First-principles data

formula, space group, system, functional, remark, result
Al4ZnTi5, P4/mmm, "neutral Ti vacancy (V_Ti) (site 1 of 3), 40-atom cell", r2SCAN, -, mean outward shift of the defect site's first shell of neighbours -0.027 Å; largest shift of a host atom 0.099 Å
AuMg2Ba(11-20) surface, R3m, 7.2 Å film, r²SCAN+SOC, -, work function 2.5 eV
CaAgAsO4, Cmcm, -, HSE06, -, lattice constant a 5.879 Å; lattice constant b 9.442 Å; lattice constant c 7.083 Å
CaPtPdIn, F-43m, "(110) surface, 9.4 Å film", HSE06, doubtful, work function 3.1 eV
FeTiP(10-10) surface, P-62m, 10.2 Å film, PBEsol, -, mean distance to the nearest neighbour 2.337 Å; distance between the film's outermost nuclei 9.140 Å; shortest distance between two atoms 2.233 Å
Ti4Nb4Ir, I4/mmm, "(110) surface, 13.6 Å film", PBEsol+DMFT, -, largest lasting moment of a d shell in the paramagnet 0.198 μB; largest instantaneous moment of a d shell 1.789 μB; mass enhancement of the quasiparticles 1.158
Zn2AuPd6, -, "(010) thin film, about 11 Å thick ({001} on the underlying tetragonal axes)", HISS, -, work function 4.9 eV
WMo3C4, Pmn21, "(100) surface, 5.8 Å film", HSE06, doubtful: it includes the strain energy of another functional's geometry, surface energy 3.9 J/m²
Al3InAsSb3, Pm, "neutral In vacancy (V_In), 32-atom cell, from the pure elements", LDA, doubtful: it includes the strain energy of another functional's geometry, formation energy 2.5 eV
InZr2, P6_3/mmc, -, r²SCAN+D3(BJ), -, density of states within about 0.4 eV of the Fermi level 0.968 states/eV per atom
In3S4, P-1, -, PBEsol, -, density of states within about 0.4 eV of the Fermi level 0.202 states/eV per atom
SnCuBa, P4/nmm, "Zr substitutional on Ba (Zr_Ba), 1 in 8", PET-MAD-S 1.6 (machine-learned potential), -, substitution energy 0.5 eV